DFT results

Ca5Pd6Sn in Immm, 119Sn Mössbauer spectrum by r2SCAN → isomeric shift of Sn referred to CaSnO$_3$ or SnO$_2$ 1.62 mm/s, electric quadrupole splitting at the tin nucleus 0.19 mm/s, main component V$_{zz}$ of the EFG tensor at Sn -2.25 ×10²¹ V/m², Sn quadrupolar asymmetry parameter η$_Q$ 0.32
Mg$_3$Al$_8$ in C2/m, #12 by r2SCAN → E$_f$ 0.03 eV per atom
Be3Mn4Ge3O12S in P-43n by r2SCAN+U → linear pressure coefficient of E$_g$ 8.0 meV/GPa, calculated band gap volume deformation potential -0.90 eV, calculated dE_g^dir/d ln V -0.88 eV, logarithmic volume derivative of the magnetic moment 0.07, bulk modulus of elasticity 112 GPa
Y$_3$Ru$_2$Zn$_9$ in Immm, #71 by r2SCAN → ε′(633 nm) -10, ε″(633 nm) 18
TiNbRh$_2$ in P4/mmm, #123 by r2SCAN → modulus of rigidity (G) 85.9 GPa, Young's modulus E 228 GPa, Poisson's ratio 0.33, volumetric mass density 9.47 g/cc, bulk modulus of elasticity 221 GPa, universal anisotropic index 0.46
K$_3$Cr$_2$HfSe$_6$ in C2/m, #12 by r2SCAN+rVV10 → plasma energy ħω_p 0.93 eV, Fermi-surface rms average of v$_F$ 1.29 ×10⁵ m/s, ρ·λ 79.7 ×10⁻¹⁶ Ω m², minimum plasma frequency 0.52 eV, maximum plasma energy ħω_p 1.16 eV, ρ$_{0λ}$ along the best axis 54.5 ×10⁻¹⁶ Ω m²
Zr$_4$AsTe$_5$ in C2/m, #12 by r2SCAN+rVV10 → DOS at the Fermi level (SOC included) 0.37 per eV per atom
Ti$_2$Ni$_2$Rh in P4/mbm, #127 by r2SCAN → lightness in the CIE L*a*b* color space 78, a* (CIELAB colour) 0.00, yellowness (b*) -5, chroma (C*$_{ab}$) 5
Na$_2$LaCeTi$_4$O$_{12}$ in C2, #5 by r2SCAN+U shifted to the HSE06 gap → refractive index n for 589 nm light polarised nearly normal to the b–c plane 2.35, 589 nm refractive index for polarization 4° off the c-axis 2.36, index of refraction along b at a wavelength of 589 nm 2.36
cesium cerium iodide Cs2CeI6 in No. 225 by HSE06 → calculated energy gap 1.79 eV
AgCu$_2$O$_4$ in I4$_1$/a, #88 by r2SCAN → main component V$_{zz}$ of the EFG tensor at O -12.8 ×10²¹ V/m², O quadrupolar asymmetry parameter η$_Q$ 0.10, size of the O NMR quadrupolar coupling C$_Q$ 7.91 MHz, frequency of the uppermost O NQR line 2.37 MHz
ScTiCu$_4$ZnGa in P4/mmm, #123 by r2SCAN → spectral position of the reflectivity minimum 500 nm, reflectivity at the dip 38 %